Calculated properties

BeCdSi2P4 (I-4) by PBEsol => electron effective mass m* 0.34 m₀